Simulation summary

Formula; Space group; System; Functional; Remark; Result; observed
Ca2Ni3CuGa4; P-4m2; neutral Cu-on-Ga antisite (site 3 of 3), 30-atom cell, from the pure elements; r2SCAN+rVV10; -; energy of formation 1.2 eV; -
RaI4; P-1, no. 2; (100) face, 17.4 Å film; DFT-PBEsol; -; specific surface energy 0.2 J m⁻²; -
Ag6RbCsTeS3; Cm, no. 8; -; HISS+SOC; -; electron effective mass 0.62 m_0; -
modified spinel Zn2SiO4; -; Ga atom occupying a Zn lattice site (site 2 of 3), 1 in 8; rev-vdW-DF2; -; "calculated widest DOS gap near the Fermi level E_F 2.048 eV; calculated occupied-unoccupied gap 0.000 eV"; undoped Zn2SiO4 (willemite, R-3): band gap 5.4 eV
stannite-type SnHgCu2Te4; -; Co atom occupying a Sn lattice site, 1 in 4; r2SCAN+rVV10; doubtful: it includes the strain energy of another functional's geometry; energy of substitution 0.9 eV; -
NiAs-type AlAs; P63/mmc; -; DFT (LDA); -; N(E) within ~0.4 eV of E_F 0.242 states/eV per atom; -
HfSnO4; Pmn21; -; WC; -; "calculated widest DOS gap near the Fermi level E_F 2.331 eV; calculated occupied-unoccupied gap 2.331 eV"; -
InZnLaCa; F-43m, no. 216; Cd atom occupying an In lattice site, 1 in 8; hybrid DFT (HSE06); -; energy of substitution 0.4 eV; -
CsHgFCl2; P21/m; (010) surface, 6.7 Å film; DFT-PBEsol; doubtful: the cells may differ in a second way, such as a distortion that only some of them made, so their differences needn't come from the stated change; EA 3.3 eV; -
CoTi4Ge3; I4/mcm, no. 140; (101) face, 4.4 Å film; HISS; -; work function Φ 4.2 eV; -
GaAsO4; C2221, no. 20; (110) face, 5.0 Å film; hybrid DFT (HSE06); -; calculated band gap E_g 5.6 eV; -
AlNi2Mo; P4/mmm, no. 123; -; DFT (r2SCAN); -; "cell length a 2.683 Å; lattice parameter c 6.816 Å; mass density 8.134 g/cm3; mean nearest-neighbour distance 2.501 Å; minimum nearest-neighbour distance 2.449 Å"; -
tetragonal YOCl; P4/nmm; neutral Li interstitial, 24-atom cell, from the pure elements; r2SCAN+rVV10; doubtful: it includes the strain energy of another functional's geometry; energy of formation 2.5 eV; -
NaCl-type SrTe; -; -; MACE-MPA-0 (machine-learned potential); -; mean atomic volume 38 Å³/atom; -
Ba3Hf3As2P4; P-1; -; MS0; -; calculated band gap E_g 0.0 eV; -
CsBH4; F-43m, no. 216; (001) face, 3.6 Å film; DFT (LDA); -; ionization energy 6.4 eV; -
VF3; Pnma, no. 62; (001) face, 7.8 Å film; DFT-PBEsol; -; specific surface energy 0.7 J m⁻²; -
BiNb3; Pm-3n, no. 223; -; DFT-PBEsol; -; calculated band gap E_g 0.0 eV; band gap 0 eV (A15, a metal, no gap)
Al3Zn4AgY2; C222, no. 21; Cd atom occupying a Zn lattice site (site 2 of 3), 1 in 12; DFT (r2SCAN); doubtful; N(E) within ~0.4 eV of E_F 0.354 states/eV per atom; -
PdFeCl4; I-4; -; WC; -; maximum atom-resolved spin moment 3.408 μ_B; -
Sn4AuIr; P4/mmm, no. 123; (101) face, 7.5 Å film; DFT (r2SCAN); -; "mean nearest-neighbour distance 2.750 Å; slab thickness d between the centres of the outermost atoms 5.765 Å; minimum nearest-neighbour distance 2.679 Å"; -
Ca2RhAl; R3m; -; PET-OMAD-S (machine-learned potential); without LO-TO splitting; highest Γ-point phonon frequency 363 cm⁻¹; -
Cu3NiTe2Se2; Cmm2; -; DFT (r2SCAN); -; bulk elastic modulus 31 GPa; -
OsRuP4; P2/m; (110) surface, 12.6 Å film; r2SCAN+rVV10; -; work function Φ 5.1 eV; -
PtRuO4; P21/c, no. 14; (010) face, 6.7 Å film; DFT (LDA); doubtful: it includes the strain energy of another functional's geometry; specific surface energy 2.1 J m⁻²; -
YSc2Pd3; P4/mmm; (110) surface, 9.4 Å film; BEEF-vdW; -; N(E) within ~0.2 eV of E_F 0.679 states/eV per atom; -
AuLaBa2; P4mm, no. 99; (110) face, 13.8 Å film; DFT (r2SCAN); -; "mean nearest-neighbour distance 3.425 Å; slab thickness d between the centres of the outermost atoms 12.29 Å; minimum nearest-neighbour distance 2.963 Å"; -
Tl2Se5; -; (010) surface slab, about 12 Å thick; SOGGA; -; ionization energy 4.6 eV; -
SnInSr2; Fm-3m, no. 225; -; DFT (r2SCAN); -; N(E) within ~0.4 eV of E_F 0.556 states/eV per atom; -
RuAsP; P2/m; neutral Ru-on-As antisite, 24-atom cell; HISS; -; "calculated widest DOS gap near the Fermi level E_F 0.466 eV; calculated occupied-unoccupied gap 0.466 eV; total magnetization of the cell 1 μ_B; maximum atom-resolved spin moment 1.223 μ_B"; undoped RuAsP (phase not stated): optical gap 0.8 eV (298 K, approximate, sintered powder, diffuse reflectance)
Ca6ZnGa; I4/mmm; -; hybrid DFT (HSE06); doubtful: it includes the strain energy of another functional's geometry; E_f -0.2 eV atom⁻¹; -
CuSO4; Pnma, no. 62; neutral missing Cu atom, 48-atom cell, from the pure elements; r2SCAN+D3(BJ)-ATM; "not the ground state; doubtful: it includes the strain energy of another functional's geometry"; energy of formation 3.8 eV; -